Crystal; Space group; Theory; Remark; net spin moment [μ_B/atom]
tetragonal Fe2InO; I4_1/amd, tetragonal; BEEF-vdW; not the ground state; 0.00